4H-SiC, pair made of a Mg substitutional on Si and a Ti substitutional on Si, polytype 4H, defect charge -1, local symmetry C1; r²SCAN; mean distance from Mg to 4 C neighbours (for the defect's Mg) 2.089 Å; net spin moment 1 μB